Simulation summary

[G0W0@ωB97X-D3(BJ)//ωB97X-D3(BJ)] gaseous ZnClI, name: chloroiodozinc (remark: not checked against measurements): binding energy of occupied level 2 (counted from the highest, with levels of like energy grouped) = 11.9 eV, binding energy of occupied level 3 (counted from the highest, with levels of like energy grouped) = 11.9 eV, binding energy of occupied level 4 (counted from the highest, with levels of like energy grouped) = 13.5 eV, binding energy of occupied level 5 (counted from the highest, with levels of like energy grouped) = 18.5 eV, binding energy of occupied level 6 (counted from the highest, with levels of like energy grouped) = 18.7 eV, binding energy of occupied level 7 (counted from the highest, with levels of like energy grouped) = 21.4 eV
[G0W0@ωB97X-D3(BJ)//ωB97X-D3(BJ)] gaseous SnCl3(SMe), name: trichloro(methanethiolato)tin (remark: not checked against measurements): binding energy of occupied level 2 (counted from the highest, with levels of like energy grouped) = 11.4 eV, binding energy of occupied level 3 (counted from the highest, with levels of like energy grouped) = 12.1 eV, binding energy of occupied level 4 (counted from the highest, with levels of like energy grouped) = 12.4 eV, binding energy of occupied level 5 (counted from the highest, with levels of like energy grouped) = 12.8 eV, binding energy of occupied level 6 (counted from the highest, with levels of like energy grouped) = 13.5 eV, binding energy of occupied level 7 (counted from the highest, with levels of like energy grouped) = 13.8 eV
[G0W0@ωB97X-D3(BJ)//ωB97X-D3(BJ)] gaseous AlCl(NMe3), name: chloro(trimethylamine)aluminium (remark: not checked against measurements): binding energy of occupied level 2 (counted from the highest, with levels of like energy grouped) = 10.7 eV, binding energy of occupied level 3 (counted from the highest, with levels of like energy grouped) = 10.9 eV, binding energy of occupied level 4 (counted from the highest, with levels of like energy grouped) = 11.2 eV, binding energy of occupied level 5 (counted from the highest, with levels of like energy grouped) = 13.0 eV, binding energy of occupied level 6 (counted from the highest, with levels of like energy grouped) = 13.9 eV, binding energy of occupied level 7 (counted from the highest, with levels of like energy grouped) = 14.2 eV